Computed values

With r2SCAN meta-GGA, we obtain for Na15Sn4 [I-43d] a real relative permittivity (n² − k²) at 633 nm of 0.83 and an ε2 at 633 nm of 16. Calculations on LaPd2Ag [Pmmn, No. 59] with r2SCAN meta-GGA yield a real relative permittivity (n² − k²) at 633 nm of 1.1 and an ε2 at 633 nm of 13.